At the GGA-PBEsol level, GaAlAsSb (space group P3m1) (+1.8% shear strain between [1-100] and [0001]) (remark: without LO-TO splitting) shows a highest Γ-point phonon frequency of 355 1/cm.
In experiments on unstrained SnO2 (rutile, P42/mnm), the highest zone-centre phonon is 782 cm⁻¹ (single crystal, B2g). At the GGA-PBEsol level, cassiterite (SnO2) (+1.5% biaxial strain in the (110) plane) (remark: without LO-TO splitting) shows a highest Γ-point phonon frequency of 710 1/cm.
At the PET-MAD-S 1.6+D3(BJ) (machine-learned potential) level, ZnBiAlS4 (space group I-4) (remark: without LO-TO splitting) shows a highest Γ-point phonon frequency of 429 1/cm.
According to GGA-PBE, PdCo3Si4 (space group R3) (remark: without LO-TO splitting) has a highest Γ-point phonon frequency of 394 1/cm.